Compound, Case, Method, Site-averaged antimony 3d5/2 XPS binding energy calculated with a core hole [eV], Largest Sb 3d5/2 core-level shift between any two sites [eV]
α-Sb2Te3, element: Sb, "r²SCAN, with a core hole", 528.78, 0.00